Calculated properties

* Ga0.0625Al0.9375N–Ga0.8125Al0.1875N heterointerface, (0001) orientation, at the in-plane lattice constant of GaN: HSE06 + spin-orbit coupling electron barrier from the first layer into the second -1.01 eV, theoretical first layer's gap 4.93 eV, theoretical second layer's gap 3.57 eV
* Al0.1875Ga0.8125N/In0.125Al0.3125Ga0.5625N on Al0.1875Ga0.8125N(10−10): HSE06 + spin-orbit coupling electron barrier from the first layer into the second -0.212 eV, theoretical first layer's gap 3.62 eV, theoretical second layer's gap 3.29 eV